H-loss step CH$_4$* → CH$_3$* + H* on the ScSi(010) slab (Sc/Si-terminated, bulk cell edges c < a < b) by optB88-vdW//rev-vdW-DF2 (remark: the same calculation in rev-vdW-DF2 missed its lab check) → activation barrier relative to the adsorbed reactant 1.21 eV, E$_{TS}$ relative to the gas-phase reactant 0.93 eV
the reaction HfH(NH2)F* → HfHF* + NH2* on Hf/N-terminated HfN(100) by optB88-vdW//rev-vdW-DF2 (remark: the same calculation in rev-vdW-DF2 missed its lab check) → activation barrier relative to the adsorbed reactant 1.17 eV
H$_2$(ads) → 2 H(ads) on Al/Sc-terminated Al$_3$Sc(111), Cl precoverage 8.6 nm⁻², supercell area of 1.16 nm² by optB88-vdW//rev-vdW-DF2 (remark: the same calculation in rev-vdW-DF2 missed its lab check on clean surfaces' barriers) → activation barrier relative to the adsorbed reactant 0.66 eV, activation energy of the reverse reaction from the separately adsorbed products 1.18 eV, E$_{TS}$ relative to the gas-phase reactant 0.58 eV
reaction Ru(tmm)(CO)3* → Ru(CH2C(CH)CH2)(CO)3* + H* on Ru(10-15) precovered with 11.8 H per nm², 1.69 nm² cell, tmm: trimethylenemethane by RPBE//rev-vdW-DF2 (remark: a ligand is bound by another atom than usual) → activation barrier relative to the adsorbed reactant 1.08 eV
elementary step cyclo[C(CO)CHCHCHCH]* → cyclo[C(CO)CCHCHCH]* + H* on the Pt(111) surface by rev-vdW-DF2 (remark: this method missed its lab check) → activation barrier relative to the adsorbed reactant 1.33 eV, E$_{TS}$ relative to the gas-phase reactant -1.87 eV
reaction TiCpCl3* → TiCpCl2* + Cl* on Si-terminated C54-TiSi2(111) precovered with 7.3 CH3 per nm², supercell area of 1.36 nm² by r²SCAN+rVV10//rev-vdW-DF2 (remark: the same calculation in rev-vdW-DF2 missed its lab check on clean surfaces' barriers; the surface itself rearranges; the layer rearranges into a lower form than its reference; the barrier may be too high, as the path starts above the reactants' lowest state; counts from the reactant's rearranged layer; the top may be too high, as its layer is in a higher form than the reactant's; may include a further rebuilding of the surface) → activation barrier relative to the adsorbed reactant 1.04 eV
CH$_3$CHO* → CH$_3$CO* + H* on Al/Ru-terminated RuAl(110) by optB88-vdW//rev-vdW-DF2 (remark: the same calculation in rev-vdW-DF2 missed its lab check) → activation barrier relative to the adsorbed reactant 0.01 eV, E$_{TS}$ relative to the gas-phase reactant -1.46 eV
reaction Ir(C2H4)2(Cp)* → Ir(C2H4)2* + (Cp)* on Ir(111) precovered with 5.6 NH per nm², supercell area of 1.61 nm² by r²SCAN+rVV10//rev-vdW-DF2 (remark: the same calculation in rev-vdW-DF2 missed its lab check on clean surfaces' barriers; the layer rearranges into a lower form than its reference; counts from the reactant's rearranged layer; the search may have missed a lower arrangement of the layer; a lower path, on which other bonds change too, may exist; the saddle is mainly another motion than the bond's breaking) → activation barrier relative to the adsorbed reactant 1.82 eV
transfer of (CH$_3$)$_3$CNH$_2$ from adsorbed Ta((CH$_3$)$_3$CNH$_2$)(NH) onto the N-terminated ε-TaN(10$\bar{1}$1) surface to leave adsorbed Ta(NH) by optB88-vdW//rev-vdW-DF2 (remark: the same calculation in rev-vdW-DF2 missed its lab check) → activation barrier relative to the adsorbed reactant 1.17 eV
reaction MoO2(acac)2* → MoO2(acac)* + acac* on Mo(110) precovered with 11.4 Si per nm², 1.75 nm² cell, acac: acetylacetonate by rev-vdW-DF2 (remark: this method missed its lab check on clean surfaces' barriers; the barrier may be too high, as the path starts above the reactants' lowest state; DFT didn't follow the whole path) → activation barrier relative to the adsorbed reactant 0.99 eV, E$_{TS}$ relative to the gas-phase reactant -2.15 eV
CHOH* → COH* + H* on the Al-terminated D0₂₃ ZrAl$_3$(110) surface by rev-vdW-DF2 (remark: this method missed its lab check) → activation barrier relative to the adsorbed reactant 1.06 eV
the reaction SiIOC(CH3)(CHC(CH3)(O))* → SiOC(CH3)(CHC(CH3)(O))* + I* on Co/Si-terminated CoSi2(110) by rev-vdW-DF2 (remark: this method missed its lab check; DFT didn't follow the whole path) → activation barrier relative to the adsorbed reactant 0.36 eV